Task: estimate the DFT-HSE06 result for a (100) slab of orthorhombic TiRhSi [Pnma, #62] (6.2 Å thick layer).
Answer: theoretical band gap 0.00 eV

Q: What does DFT-HSE06 give for antimony at the bismuth position in cubic RhBiS [P2_13, #198] (1/8 substitution)?
A: The theoretical widest gap near the Fermi level is 0.970 eV and the theoretical gap between filled and empty levels is 0.970 eV.

Q: What does vdW-DF give for a neutral fluorine interstitial in trigonal lithium niobate (40-site supercell)?
A: The theoretical widest gap near the Fermi level is 1.621 eV and the theoretical gap between filled and empty levels is 0.924 eV.
When LiNbO3 (R3c) is measured, the optical gap is 3.72 eV (single crystal, undoped).

Task: estimate the DFT-HSE06 result for a (110) slab of tetragonal V3Cr5 [P4/mmm, #123] (4.0 Å thick layer).
Answer: theoretical band gap 0.00 eV

Q: What does r2SCAN-L give for zirconium at the potassium position in monoclinic KNbO3 (potassium niobate) [Pm, #6] (1/6 substitution) (remark: doubtful: the moment doesn't fit the electron count, so bands are partly filled on this k-mesh)?
A: The net spin moment of the cell is 0.667 μB and the largest spin moment on one atom is 0.117 μB.

Task: estimate the PET-OMat-S (machine-learned potential) result for orthorhombic HfZr2Ru3Co3Al3 [Imm2, #44].
Answer: volume 14.7 Å³/atom

Task: estimate the r2SCAN+SOC result for calcium at the indium position in φ-AgIn2 [I4/mcm, #140] (1/16 substitution).
Answer: substitution energy -1.28 eV

Task: estimate the DFT-r2SCAN result for La2AgCu [Pmn21].
Answer: lattice constant a 4.801 Å, lattice constant b 7.732 Å, lattice constant c 5.778 Å, density 6.955 g/cm³, mean distance to the nearest neighbour 2.930 Å and shortest distance between two atoms 2.803 Å

Q: What does DFT (LDA) give for the (10-10) surface of Ni3Ga2Al [P-3m1] (10.5 Å film)?
A: The density of states within about 0.2 eV of the Fermi level is 0.517 states/eV per atom.

Q: What does MS0 give for monoclinic CuAlSeS [Cc, #9]?
A: The volume is 19.9 Å³/atom.

Q: What does DFT (LDA) give for Cl substituting for S in Sc6Te3SeS2 [C2/m] (16.7% Cl)?
A: The density of states within about 0.4 eV of the Fermi level is 0.471 states/eV per atom.

Task: estimate the DFT (LDA) result for a nanosheet of orthorhombic InGaS2Se [Cmc2_1, #36] (layer count 2).
Answer: theoretical band gap 1.62 eV

Task: estimate the rev-vdW-DF2 result for double perovskite Ca2AlTaO6.
Answer: theoretical smallest direct gap 4.392 eV

Q: What does HISS give for a (11-20) slab of V2CSn MAX phase [P6_3/mmc, #194] (6.2 Å thick layer)?
A: The work function is 4.07 eV.

Task: estimate the DFT-r2SCAN result for a neutral missing gallium atom (site 4 of 7) in triclinic Ga7N2P2As3 [P1, #1] (28-site supercell) (remark: doubtful: the result may have an error that comes from the set-up or the analysis).
Answer: mean outward shift of the defect site's first shell of neighbours 0.246 Å

Q: What does OFR2 give for tantalum at the tungsten position (site 2 of 3) in monoclinic V6W5Mo [C2/m, #12] (1/10 substitution)?
A: The density of states within about 0.4 eV of the Fermi level is 0.979 states/eV per atom.